optB88-vdW predicts that rock-salt niobium(IV) carbide in Fm-3m, #225 (uniaxially strained by +2.25% along [111], zero transverse strain) has a density of states within about 0.2 eV of the Fermi level of 0.391 states/eV per atom, a mean Fermi velocity of 7.621 10⁵ m/s, an energy relative to the unstrained cell of 8.820 meV/atom and a uniaxial stress, positive in tension of 10.95 GPa.
LDA gives monoclinic calcium metaniobate in C2/m, #12 (+1% biaxial strain parallel to (001)) a calculated smallest direct gap of 3.375 eV.
LDA gives rhombohedral ZnSnCl6 in R-3, #148 a hole mass (harmonic mean over directions) of 0.785 m_e, a shear modulus (Hill average) of 23.03 GPa, a Young's modulus (Hill average) of 58.66 GPa, an elastic constant C11 of 67.16 GPa and an elastic constant C12 of 23.53 GPa.
In the lab, AlP (zincblende, F-43m) shows a zone-centre TO phonon of 439.4 cm⁻¹ (single crystal). HISS gives rock-salt aluminum monophosphide in Fm-3m, #225 (remark: without LO-TO splitting) a highest zone-center phonon of 212 cm-1.